Computed values

compound & symmetry & functional & enthalpy of formation [eV per atom] \\
\hline
GeSb4Se4 & P-3m1 & DFT-LDA & -0.17 \\